Calculated properties

| crystal | space group | theory | result |
|---|---|---|---|
| monoclinic Ac(SeO₄)Cl | C2/m | r2SCAN + spin-orbit coupling | VB spin splitting 0.00 meV; k-linear spin-splitting coefficient of the valence band 0.00 eV Å; conduction-band spin splitting 0.00 meV; conduction band spin splitting parameter α_c 0.00 eV Å |
| Ca4Pd2PtAg | R-3m | r2SCAN | K_0 59 GPa |